First-principles data

compound & space group & method & formation energy [eV/atom] \\
\hline
Rh$_{5}$MnS$_{8}$ & F-43m, no. 216 & r2SCAN meta-GGA & -0.64 \\
V$_{2}$NbRbO$_{8}$ & Pnma, no. 62 & r2SCAN meta-GGA & -2.66 \\
Nb$_{3}$TiZr$_{3}$N$_{8}$ & R-3m, no. 166 & r2SCAN meta-GGA & -1.58 \\
Rb3(B12H12)At & R-3m & r2SCAN meta-GGA & -0.49 \\
tungsten diarsenide & Cmc2$_{1}$, no. 36 & r2SCAN meta-GGA & -0.01 \\
RuTl$_{3}$Br$_{7}$ & P1, no. 1 & r²SCAN+rVV10 & -0.68 \\
In$_{3}$Cr$_{4}$Sc$_{2}$C$_{3}$ & C2/c, no. 15 & r2SCAN meta-GGA & -0.28 \\
Cr$_{2}$Ba$_{3}$O$_{6}$ & R-3c, no. 167 & r²SCAN+U & -2.70 \\
MoTl$_{3}$O$_{3}$F$_{3}$ & R3, no. 146 & r2SCAN meta-GGA & -2.00 \\
Li5CoH8 & Cmmm & r2SCAN meta-GGA & -0.39 \\
PuPbLi$_{2}$Br$_{8}$ & P-1, no. 2 & r²SCAN+U & -1.48 \\
Ga$_{2}$Zn$_{4}$Ba$_{3}$ & C2/m, no. 12 & r2SCAN meta-GGA & -0.31 \\
Rb4CaPu3O12 & Im-3m & r²SCAN+U & -2.61 \\
MnAu4Al & C2/m & r2SCAN meta-GGA & -0.31 \\
HfSrSiO$_{5}$ & C2/c, no. 15 & r2SCAN meta-GGA & -3.46 \\
Zr$_{4}$ScN & C2/c, no. 15 & r2SCAN meta-GGA & -0.67 \\